Computed values

| Crystal | Space group | System | Method | Vacuum work function [eV] |
|---|---|---|---|---|
| W5Mo (021) surface | Cmmm | terminated by half a layer of Mo over W | r2SCAN | 3.75 |